DFT results

Compound & Space group & System & Functional & Formation energy [eV per atom] \\
\hline
Rb₂Au₃In & Pmma & - & r2SCAN meta-GGA & -0.4 \\
Sn₃VO₅ & Pmmn & - & r²SCAN+U+rVV10 & -1.8 \\
BiRuO₄ & P-1 & - & HSE06 hybrid DFT & -0.9 \\
BaY₃InSi₂ & Pmmn & - & r2SCAN meta-GGA & -0.7 \\
Hf6V2Ge & P-6m2 & no spin & r2SCAN meta-GGA & -0.1 \\
Y₂Co₂Se₅ & P-1 & - & r²SCAN+rVV10 & -1.3 \\
Sr₃MnSbF₅ & P6₃mc & - & r²SCAN+U & -3.3 \\
Mg₂TiO₃ & P-3m1 & - & r²SCAN+U & -2.9 \\
Ba₂MoSnAs₄ & P-1 & - & r2SCAN meta-GGA & -0.7 \\
Ag₂GaBO₄ & P1 & - & r2SCAN meta-GGA & -1.5 \\
Ca3Ti2VN6 & P-1 & - & r2SCAN meta-GGA & -1.5 \\
LaMoO₄ & P4/nmm & - & r²SCAN+U & -2.7 \\
Nb₄P₃N & P-6m2 & - & r²SCAN+rVV10 & -1.1 \\
LaYGa2O6 & C2/c & - & r2SCAN meta-GGA & -3.0 \\
CaAg₂WS₄ & P3 & - & r2SCAN meta-GGA & -0.9 \\
Ti₃Mn₄GaH & P4/mmm & - & r2SCAN meta-GGA & -0.2 \\
CuGaMoO5 & P-1 & - & r²SCAN+rVV10 & -1.8 \\
Zr₂GeN₄ & Pbam & - & r2SCAN meta-GGA & -1.1 \\
FePb2Sb & P-1 & - & r²SCAN+rVV10 & 0.0 \\
NbSn₂Bi & P4/nmm & - & r²SCAN+rVV10 & 0.1 \\
KNaTc₂O₆ & Fm-3m & - & r2SCAN meta-GGA & -1.8 \\
La2SnO4 & C2/c & - & r²SCAN+rVV10 & -3.1 \\
CuZrSbO5 & Pc & - & r²SCAN+rVV10 & -2.2 \\
CdGa₂ZrO₆ & C2/c & - & r2SCAN meta-GGA & -2.4 \\
HfNbNi₂ & R3m & - & r2SCAN meta-GGA & -0.3 \\
MoSiO₅ & Pnma & - & r²SCAN+rVV10 & -2.4 \\
Ni2Sc2O5 & P21/c & - & r²SCAN+U & -2.7 \\
NbCuSiSb & Cmcm & - & r²SCAN+rVV10 & -0.3 \\
Y₂ZrTe₅ & C2/m & - & r²SCAN+rVV10 & -1.4 \\
BiRuTaO₇ & P6₃mc & - & r²SCAN+rVV10 & -1.7 \\
Sr2Ga3Si4 & Cmc21 & - & r2SCAN meta-GGA & -0.3 \\
Ta₄B₃ & Pmmm & - & r2SCAN meta-GGA & -0.8 \\